Calculated properties

compound & symmetry & case & theory & remark & result \\
\hline
InGaZnO$_{4}$ in the amorphous state & - & Zn atom (neighbours O at 1.96, 2.00 and 2.03 Å; H at 1.57 Å; nearest metal Zn at 2.72 Å; 1.57 Å from the defect) at an O vacancy holding one H (charge +1; as H on metal; the missing O was bonded to 1 In, 1 Ga and 2 Zn; nearest metals Ga at 2.0 Å, Zn at 2.2 Å, Zn at 2.4 Å, In at 3.0 Å and Ga at 3.1 Å) & r2SCAN ΔSCF & not checked against measurements; a learned potential made the glass; without the cell's charged background, about 0.2 eV higher per unit of positive charge & Zn 2p core-level binding energy shift relative to the Zn average in the defect-free film 0.10 eV \\
gaseous Nb(NEt2)⁺ & - & quartet, rearranged, cation of: (diethylamido)niobium & ωB97X-D3(BJ) & - & net Hirshfeld charge on the Nb atom 0.69 e; net Hirshfeld spin population at the Nb site 2.85 \\
wurtzite zinc monoxide & P6$_{3}$mc & oxygen divacancy (VO–VO), net spin 1 μB at charge +1 and 0 μB at charge 0 & DD-r2SCAN & one charge is never the lowest (negative U); the pair isn't bound at some charges & trap level E$_{t}$ − E$_{v}$ (0/+) 2.12 eV; trap depth E$_{c}$ − E$_{t}$ (0/+) 1.23 eV \\
reaction Ni(tmeda)Cl2* + Al(N(CH3)2)2* → Ni(tmeda)Cl* + Al(N(CH3)2)2Cl* on Al/Ni-terminated NiAl(110) & - & tmeda: tetramethylethylenediamine & harmonic transition-state theory on optB88-vdW//rev-vdW-DF2 & the same calculation in rev-vdW-DF2 missed its lab check on barriers; no saddle was found on the path & log10 of the forward rate constant in s⁻¹ at 200 °C, per site at unit coverages 11.5; log10 of the forward rate constant in s⁻¹ at 300 °C, per site at unit coverages 12.0; log10 of the forward rate constant in s⁻¹ at 400 °C, per site at unit coverages 12.3; log10 k$_{b}$ (s⁻¹ per site, unit coverages) at 300 °C -1.8 \\
gas-phase electron-impact dissociative ionization TaI + e⁻ → Ta⁺ + I + 2e⁻ & - & - & CCSD(T)//ωB97X-D3(BJ) & not checked against measurements; includes a large, rough spin-orbit shift; a ground state's spin is unsure; an atom's spin-orbit lowering may be too small & minimum energy thermochemically required for the reaction at 0 K 9.92 eV \\
bare copper(111) & - & bis(cyclopentadienyl)ruthenium adsorbed on a full inhibitor layer of butylphosphonic acid (bound by BuPO3H2 → PC4H10O3* + ½ H2; 5.4 per nm²), less one molecule per cell,, 1.48 nm² cell, gas at 10 Pa & transition-state theory on rev-vdW-DF2//r2SCAN+rVV10 & not checked against measurements; the reference layer relaxed to a lower form; with estimated vibrations & log10 of the equilibrium site occupancy (fraction of sites) by the intact molecule at 250 °C, neglecting reactions -9.2 \\
gaseous GeMe2I2 & - & name: diiododimethylgermane & B2GP-PLYP-D3(BJ)//ωB97X-D3(BJ) & not checked against measurements; probably a little low, as the bonds to iodine come out too short & anion vertical electron detachment energy (VEDE) 2.42 eV \\
Ga,Ta-codoped polar orthorhombic Hf$_{0.5}$Zr$_{0.5}$O$_{2}$ (Pca2₁) with 12.5% Ga and 12.5% Ta on the cation sites & - & stress-free, one quasi-random Hf12Zr12Ga4Ta4O64 cell, uniform polarization reversal with oxygen crossing the cation planes, through Pbcm & HSE06 on r2SCAN+rVV10 geometries & not checked against measurements & activation barrier for ferroelectric switching 169.2 meV per formula unit \\